{"compound": "BSb", "system": "two-dimensional structure", "method": "RPBE", "CBM depth below vacuum [eV]": 3.95}